DFT results

[PBEsol+D3] BaSiF6 (barium hexafluorosilicate) (space group Fm-3m): Poisson's ratio (Hill average) = 0.361
[vdW-DF2] GaBeB (space group F-43m): Poisson's ratio (Hill average) = 0.286, longitudinal speed of sound in a polycrystal = 6.662 km/s, transverse speed of sound in a polycrystal = 3.647 km/s, elastic Debye temperature = 547.5 K
[DFT (PBEsol)] Al4Pd3CuZr4 (space group P2/m): Poisson's ratio (Hill average) = 0.282, longitudinal speed of sound in a polycrystal = 5.818 km/s, transverse speed of sound in a polycrystal = 3.205 km/s, elastic Debye temperature = 417.5 K
[hybrid DFT (HSE06)] Zr6PdIn (space group Pm-3): Poisson's ratio (Hill average) = 0.320, longitudinal speed of sound in a polycrystal = 4.681 km/s, transverse speed of sound in a polycrystal = 2.408 km/s, elastic Debye temperature = 289.2 K